Crystal  Space group  Theory  Unscreened plasma energy of free electrons [eV]  Least unscreened plasma energy over polarisations [eV]  Lowest plasmon [eV]  Plasmonic quality −ε1/ε2 at 633 nm  Sunlight absorbed by an opaque piece [%]  Daylight through a 10 nm film [%]
Au1 C1 Ni1 Y2  #123  r2SCAN meta-GGA  4.60  3.98  12.78  0.13  45  36